Simulation summary

MgCdZn2S4 in P3m1 | DFT (PBE) | cell volume per atom: 22.3 Å^3/atom